Computed values

B_Pt in the outermost atomic layer of Pt(111), B relaxes off the site
functional: RPBE on rescaled rev-vdW-DF2 geometries
remark: the same calculation in rev-vdW-DF2 missed its lab check on pure metals
substitution energy (B taken from gaseous BH3 minus 3/2 H2, Pt returned to solid Pt): -0.97 eV
segregation energy (from the like site 4.6 Å deep, negative if this site is favored): 0.03 eV

Mo_Ru defect 4.6 Å below the Ru(10-10) surface
functional: rev-vdW-DF2
remark: this method missed its lab check on pure metals
substitution energy (Mo taken from solid Mo, Ru returned to solid Ru): -0.27 eV